AuInO3 [C2/c], (010) biaxial strain, ε∥ = -3%, ε⊥ = 0
functional: PET-MAD-S 1.6 (machine-learned potential)
E_strain: 19.29 meV/atom
average in-plane stress (tensile positive): -8.312 GPa